First-principles data

Li₃AuC₄ (#12) | DD-r²SCANH with spin-orbit coupling | excess of the least direct gap over the band gap by DD-r2SCANH: 0.32 eV
KBiP2O7 (P21/c) | DD-r²SCANH with spin-orbit coupling | excess of the least direct gap over the band gap by DD-r2SCANH: 0.02 eV